Formula, System, Theory, Remark, Hf 4f binding energy shift relative to the average inside the defect-free amorphous HfO₂ [eV]
amorphous HfO₂/amorphous SiO₂ heterostructure, Hf atom (bonded to 8 O at 2.03 to 2.80 Å; bonded to the added O; 2.1 Å into the amorphous HfO2 from the interface) at interstitial O (charge -2; 2.8 Å into the amorphous HfO2 from the interface) in a stack, r2SCAN ΔSCF on HSE06 geometries, atoms' shifts narrowly missed their lab check; one small model of the interface; includes a wider rearrangement of the stack; atoms move off their sites; the frozen core made Hf's shifts 21% too large in test molecules, -0.52